DFT results

1. CaO4Cl2 (space group Ccce, #68), atomically thin sheet, 1L: GW (G₀W₀@r²SCAN) (remark: doubtful) theoretical lowest direct bandgap 6.780 eV
2. Na4Zn2FeCuF12 (space group Cm): PBEsol theoretical bandgap 0.00 eV
3. LaTiNbO6 (space group C2, #5), F_{O} (site 2 of 6), on 1 of 24 sublattice sites: PBEsol total magnetization of the cell 1 μB, largest on-site spin moment 0.269 μB
4. CsRbPdSe2 (space group Imm2, #44): r²SCAN+SOC hole effective mass (harmonic mean over directions) 1.283 m_e
5. MnCo2Si (space group P4/mmm, #123), neutral V_{Si}, 32-atom supercell: r²SCAN D(E) averaged from about 0.4 eV below to about 0.4 eV above E_F 0.493 states/eV per atom, total magnetization of the cell 36.06 μB, largest on-site spin moment 3.097 μB
6. Ti4Nb3WCu4 (space group I4mm, #107): PBEsol mean atomic volume 14.9 Å³ per atom
7. Ti4WCo3 (space group P4/mmm), Zr substituting for Ti (next to 4 Co, 6 Ti and 4 W), 1 in 16: r²SCAN substitution energy 0.68 eV
8. CdHg3STe3 (space group Amm2, #38), Ag_{Cd}, on 1 of 4 sublattice sites: HSE06 substitution energy 1.33 eV
9. Fe5Rh (space group P-3m1, #164): MS0 D(E) averaged from about 0.4 eV below to about 0.4 eV above E_F 0.701 states/eV per atom, spin polarisation in the vicinity of the Fermi level 3.49 %, largest on-site spin moment 2.778 μB
10. Co3Ni5 (space group Cmmm, #65): LDA D(E) averaged from about 0.4 eV below to about 0.4 eV above E_F 1.329 states/eV per atom, spin polarisation in the vicinity of the Fermi level -66.32 %, largest on-site spin moment 1.630 μB
11. PbMn2O6 (space group P-31m), V substituting for Mn, 1 in 6: PBEsol (remark: not the ground state) substitution energy -2.72 eV
12. Sc2V2GeSi (space group P4mm), neutral Sc vacancy (9-fold site), 24-atom cell: LDA D(E) averaged from about 0.4 eV below to about 0.4 eV above E_F 0.825 states/eV per atom, largest on-site spin moment 0.000 μB